Simulation summary

Compound	Symmetry	Case	Functional	Remark	Transition level above valence band (+4/-2) [eV]	Transition level below conduction band (+4/-2) [eV]
SnTe3O8	Ia-3, cubic	carbon incorporated on the oxygen sublattice (CO), site 16c at 0.17 0.17 0.17	HSE06	further charges may be stable	2.89	1.76